Simulation summary

At the HSE06+D3 level, Sb₄SiS₇ (P3̄m1) shows a calculated bandgap of 0.49 eV.
At the vdW-DF3-opt2 level, SrRuB (P4/nmm) shows a magnetization M of 0.00 Bohr magnetons per atom.
According to r2SCAN, MgAuIn (F4̄3m) has an average volume per atom of 22.3 Å³/atom.
According to r2SCAN, Zr₆Co₁₆Ge₇ (Fm3̄m) has a density of 8.56 g cm⁻³, an E_compound − E_competing phases of 37 meV per atom, a cohesive energy (E_coh) of 5.12 eV per atom and a DOS at the Fermi level of 0.40 per eV per atom.